| Formula | Space group | System | Method | Remark | Result | experimental value |
|---|---|---|---|---|---|---|
| ordered In₀.₂₅Ga₀.₇₅Se₀.₇₅S₀.₂₅ | #6 | 2D slab, 2-layer stack | rev-vdW-DF2 | doubtful | E_vac − E_VBM 5.83 eV | - |
| IrRu₂Sc₃ | #123 | neutral Ir antisite on the Sc site (next to 8 Ru), 24-atom cell, μi = μi(pure element) | PET-OMat-S (machine-learned potential) | - | formation energy 1.17 eV | - |
| HfBa₂Se₄ | #139 | - | DFT (PBEsol) | - | second-order elastic constant C13 27.19 GPa; second-order elastic constant C33 102.4 GPa; second-order elastic constant C44 17.56 GPa; ν (Hill average) 0.293; polycrystalline P-wave velocity 3.800 km/s; transverse acoustic velocity vT in polycrystalline form 2.058 km/s | - |
| Al₂O₃(010) surface | #15 | 11.5 Å thick | optB86b-vdW | - | E_vac − E_CBM 3.63 eV | Al2O3 (amorphous): electron affinity = 3 eV |
| NiCo₁₄Ir | #123 | neutral Ir antisite on the Co site (site 2 of 5), 32-atom cell, μi = μi(pure element) | DFT (PBEsol) | - | formation energy 0.31 eV | - |
| BiMg₂Na₃O₆ | #12 | Rb dopant on a Na site (site 1 of 2), sublattice concentration 1/12 | DFT-LDA | - | calculated largest gap near EF 2.525 eV; calculated E_gap (HOMO-LUMO) 1.797 eV | - |
| Hf₂GeSb | #160 | Bi dopant on a Sb site, sublattice concentration 1/13 | DFT (PBEsol) | - | energy of substitution 0.72 eV | - |
| YPS | P4/nmm | - | PET-OMat-S (machine-learned potential) | - | average volume per atom 19.4 Å³ per atom | - |